Computed values

crystal	space group	case	method	remark	result
zirconium trialuminide	I4/mmm, tetragonal	silicon-on-aluminum substitution, Wyckoff position 4c (Al), D0_23 phase	DFT (r2SCAN)	not checked against measurements	formation energy relative to that of Si's most stable site (extreme Al-rich limit, where a native defect costs no energy) 0.05 eV; formation energy relative to that of Si's most stable site (extreme Zr-rich limit, where a native defect costs no energy) 0.05 eV; formation energy relative to that of Si's most stable site (chemical potentials midway between their two extremes) 0.05 eV
CuAl	C2/m, monoclinic	silicon-on-copper substitution, Cu(4i) site with d_NN = 2.38 Å (to Al), cell angle β = 125°	DFT (PBEsol)	not checked against measurements	formation energy relative to that of Si's most stable site (extreme Cu-rich limit, where a native defect costs no energy) 0.95 eV; formation energy relative to that of Si's most stable site (extreme Al-rich limit, where a native defect costs no energy) 0.18 eV; formation energy relative to that of Si's most stable site (chemical potentials midway between their two extremes) 0.49 eV
titanium trialuminide	I4/mmm, tetragonal	silicon-on-aluminum substitution, Al sublattice 4d, Strukturbericht D0_22	DFT (r2SCAN)	not checked against measurements	formation energy relative to that of Si's most stable site (extreme Al-rich limit, where a native defect costs no energy) 0.07 eV; formation energy relative to that of Si's most stable site (extreme Ti-rich limit, where a native defect costs no energy) 0.07 eV; formation energy relative to that of Si's most stable site (chemical potentials midway between their two extremes) 0.07 eV
nickel monoaluminide	Pm-3m, cubic	silicon-on-nickel substitution	DFT (PBEsol)	not checked against measurements	formation energy relative to that of Si's most stable site (extreme Ni-rich limit, where a native defect costs no energy) 2.84 eV; formation energy relative to that of Si's most stable site (extreme Al-rich limit, where a native defect costs no energy) 0.85 eV; formation energy relative to that of Si's most stable site (chemical potentials midway between their two extremes) 1.85 eV
Ni2Al3	P-3m1, trigonal	silicon-on-nickel substitution	DFT (r2SCAN)	not checked against measurements	formation energy relative to that of Si's most stable site (extreme Ni-rich limit, where a native defect costs no energy) 1.61 eV; formation energy relative to that of Si's most stable site (extreme Al-rich limit, where a native defect costs no energy) 0.00 eV; formation energy relative to that of Si's most stable site (chemical potentials midway between their two extremes) 0.79 eV
copper dialuminide	I4/mcm, tetragonal	silicon-on-aluminum substitution	DFT (PBEsol)	not checked against measurements	formation energy relative to that of Si's most stable site (extreme Cu-rich limit, where a native defect costs no energy) 0.00 eV; formation energy relative to that of Si's most stable site (extreme Al-rich limit, where a native defect costs no energy) 0.37 eV; formation energy relative to that of Si's most stable site (chemical potentials midway between their two extremes) 0.00 eV
niobium trialuminide	I4/mmm, tetragonal	silicon-on-niobium substitution, Strukturbericht D0_22	RPBE	not checked against measurements	formation energy relative to that of Si's most stable site (extreme Al-rich limit, where a native defect costs no energy) 0.90 eV; formation energy relative to that of Si's most stable site (extreme Nb-rich limit, where a native defect costs no energy) 4.72 eV; formation energy relative to that of Si's most stable site (chemical potentials midway between their two extremes) 2.81 eV
scandium trialuminide	Pm-3m, cubic	silicon-on-scandium substitution	DFT (r2SCAN)	not checked against measurements	formation energy relative to that of Si's most stable site (extreme Al-rich limit, where a native defect costs no energy) 0.53 eV; formation energy relative to that of Si's most stable site (extreme Sc-rich limit, where a native defect costs no energy) 3.99 eV; formation energy relative to that of Si's most stable site (chemical potentials midway between their two extremes) 2.26 eV